First-principles data

With r2SCAN with HSE06 band edges, we obtain for an Ar_i center in ferroelectric orthorhombic zirconia (remark: the carriers may be the host's own; a lower state may be missing; a charge may not be stable) a most positive stable charge of 4 e.

With HSE06 hybrid DFT, we obtain for a Cl_i center in InAs (indium arsenide) (remark: a lower state may be missing; this method missed its lab check) a most positive stable charge of 1 e and a lowest value of q among the stable charge states of 0.00 e.

With HSE06 hybrid DFT, we obtain for a Cl_Se center in alpha-germanium selenide (space group Pnma) (remark: this method missed its lab check) a most positive stable charge of 1 e and a lowest value of q among the stable charge states of -1 e.

With r2SCAN+rVV10 with HSE06 band edges, we obtain for P on B's site in h-BN (space group P63/mmc) a most positive stable charge of 2 e and a lowest value of q among the stable charge states of 0.00 e.

Calculations on a Sn_Sc center in cubic scandium oxide (space group Ia-3) (substitutional site 8a, coordination number 6 with O ligands, mean bond length at the site 2.12 Å) with r2SCAN with HSE06 band edges (remark: this method missed its lab check) yield a most positive stable charge of 1 e and a lowest value of q among the stable charge states of -1 e.

With r2SCAN with HSE06 band edges, we obtain for an Ir_Ti center in anatase titanium dioxide (space group I41/amd) (remark: the carriers may be the host's own; a charge may not be stable) a most positive stable charge of 5 e.

Calculations on interstitial As in beta-MoSi2 (space group P6222) with DD-RSH-CAM (remark: a further charge may be stable; a lower state may be missing; this method missed its lab check) yield a most positive stable charge of 0.00 e and a lowest value of q among the stable charge states of -1 e.

With r2SCAN+rVV10 with HSE06 band edges, we obtain for a Ga_Sb center in tellurantimony (antimony telluride) (remark: a further charge may be stable; this method missed its lab check) a most positive stable charge of 0.00 e.

Calculations on Y on Zn's site in wurtzite ZnO (space group P63mc) with HSE06 hybrid DFT (remark: a further charge may be stable; this method missed its lab check) yield a most positive stable charge of 1 e and a lowest value of q among the stable charge states of 0.00 e.

With r2SCAN+rVV10 with HSE06 band edges, we obtain for interstitial W in 3R-MoS2 (space group R3m) (remark: a lower state may be missing; a further charge may be stable) a most positive stable charge of 2 e and a lowest value of q among the stable charge states of 0.00 e.

Calculations on a Zn_Cu center in cuprite cuprous oxide with HSE06 hybrid DFT (remark: this method missed its lab check) yield a most positive stable charge of 1 e.

Calculations on a Ta_In center in InSb (indium antimonide) with HSE06 hybrid DFT (remark: this method missed its lab check) yield a most positive stable charge of 1 e and a lowest value of q among the stable charge states of 0.00 e.

With r2SCAN with HSE06 band edges, we obtain for an Al_Ga center in alpha-gallium oxide (space group R-3c) a most positive stable charge of 1 e and a lowest value of q among the stable charge states of 0.00 e.

With DD-RSH-CAM, we obtain for Bi on S's site in 2H-WS2 (space group P63/mmc) (remark: this method missed its lab check) a most positive stable charge of 0.00 e and a lowest value of q among the stable charge states of -1 e.

With HSE06 hybrid DFT, we obtain for a Ta_i center in GaP (gallium phosphide) (remark: a lower state may be missing; a further charge may be stable; this method missed its lab check) a most positive stable charge of 2 e and a lowest value of q among the stable charge states of -1 e.

Calculations on a Fe_Al center in AlN (aluminum nitride) with r2SCAN with HSE06 band edges (remark: this method missed its lab check) yield a most positive stable charge of 2 e and a lowest value of q among the stable charge states of -1 e.

Calculations on a F_i center in corundum (alumina) with HSE06 hybrid DFT (remark: a lower state may be missing; the carriers may be the host's own; a charge may not be stable; this method missed its lab check) yield a most positive stable charge of 3 e.

With DD-RSH-CAM, we obtain for a Ca_Ga center in rhombohedral ZnInGaO4 (indium gallium zinc oxide) (space group R3m) (remark: a lower state may be missing; the carriers may be the host's own; a charge may not be stable; a further charge may be stable; this method missed its lab check) a most positive stable charge of 1 e.

Calculations on Al on Ce's site in ceria (CeO2) (space group Fm-3m) with HSE06 hybrid DFT (remark: not checked against measurements) yield a most positive stable charge of 3 e and a lowest value of q among the stable charge states of -1 e.

Calculations on an Ag_i center in monoclinic ordered In0.125Al0.875N (space group Cm) (ordered alloy) with r2SCAN with HSE06 band edges (remark: a lower state may be missing; a further charge may be stable) yield a most positive stable charge of 1 e and a lowest value of q among the stable charge states of 0.00 e.

Calculations on interstitial Mg in In4AsP3 (space group P-43m) (an ordered alloy) with HSE06 hybrid DFT (remark: a further charge may be stable; a lower state may be missing; this method missed its lab check) yield a most positive stable charge of 2 e and a lowest value of q among the stable charge states of 0.00 e.

Calculations on a Ta_Si center in tetragonal ordered Ge0.25Si0.75 (space group P-4m2) (at the 2g position of the ordered alloy, a site surrounded by 2 Si and 2 Ge atoms at 2.38 Å on average) with HSE06 hybrid DFT (remark: this method missed its lab check) yield a most positive stable charge of 1 e and a lowest value of q among the stable charge states of -1 e.

Calculations on interstitial Cu in α-SnO (space group P4/nmm) with DD-RSH-CAM (remark: a lower state may be missing; this method missed its lab check) yield a most positive stable charge of 1 e and a lowest value of q among the stable charge states of 0.00 e.

Calculations on Bi on Ga's site in zinc-blende GaAs (space group F-43m) with HSE06 hybrid DFT yield a most positive stable charge of 2 e and a lowest value of q among the stable charge states of 0.00 e.